formula & symmetry & method & result \\
\hline
rhombohedral Hf8C5N3 & R-3m & r²SCAN & states at Fermi level with spin-orbit coupling 0.20 per eV per atom; cohesive energy with spin-orbit coupling 7.74 eV/atom \\
Y2ZrO5 & Pnma & r2SCAN shifted to the HSE06 gap & refractive index at long wavelengths 2.09; electronic permittivity 4.35; refractive index at 589 nm 2.12; birefringence at long wavelengths 0.048; birefringence at 589 nm 0.051; Abbe number 44 \\
rhombohedral CsPbCo2Cl8 & R-3 & r2SCAN+U+rVV10 & magnetisation 0.24 T; spin polarisation at Fermi level 26 % \\
LiBa2Ge3 & Fddd & r²SCAN & nearest neighbours (Ge–Ge) 2.51 Å; nearest neighbours (Li–Ge) 2.62 Å; nearest neighbours (Ba–Ge) 3.42 Å \\
orthorhombic Hf3C2 & Fddd & r²SCAN & plasma frequency 2.77 eV; rms Fermi velocity 4.03 ×10⁵ m/s; resistivity times mean free path 27.1 ×10⁻¹⁶ Ω m²; lowest plasma frequency 2.40 eV; highest plasma frequency 3.39 eV; resistivity times mean free path along best axis 19.2 ×10⁻¹⁶ Ω m² \\
triclinic C9H8MnO8 & P-1 & r2SCAN+rVV10 & mean electron effective mass 18.00 electron masses \\
orthorhombic FeAl2 & Fddd & r²SCAN & mean electron effective mass 0.69 electron masses \\
cubic ordered ScSe0.25S0.75 & Pm-3m & r²SCAN & states at the Fermi level 0.54 per eV per atom \\
monoclinic SrBiSe3 & C2/m & r2SCAN+rVV10 & calculated least direct gap with spin-orbit coupling 0.95 eV \\
rhombohedral Zr5C3N2 & R-3m & r²SCAN & mean Bader charge (Zr) 2.03 e; mean Bader charge (C) -2.12 e; mean Bader charge (N) -1.89 e \\
V12Zn3Ge & Pmmm & r²SCAN & electrons per atom (filled shells, Ge 4p) 3.3; band centre from the Fermi level (filled shells, Ge 4p) -3.72 eV \\
triclinic CrSi4O10 & P-1 & r2SCAN+U & mean Bader basin volume (Cr) 7.8 Å³; mean Bader basin volume (Si) 2.7 Å³; mean Bader basin volume (O) 17.4 Å³ \\